{"compound": "low-density a-InGaZnO4 model with ρ = 4.75 g·cm⁻³", "system": "O atom (bonded to 3 In and 1 Zn; 2.44 Å from the defect) at an O vacancy (charge 0; the missing O was bonded to 3 In and 1 Ga; nearest metals In at 1.6 Å, In at 2.2 Å, In at 2.5 Å, Ga at 2.6 Å and Zn at 3.4 Å)", "method": "r2SCAN", "remark": "such values missed their lab check; a learned potential made the glass; the sign means little, as η is near 1", "¹⁷O quadrupole coupling constant (C_Q) [MHz]": 1.46, "quadrupolar asymmetry parameter η_Q": 0.91}